With AM05, we obtain for Ta6Zr3BC2 [C2/m] (remark: doubtful: it includes the strain energy of another functional's geometry) an energy of mixing from ZrTa2C and ZrTa2B in the Cmmm structure of -5.877 meV/atom.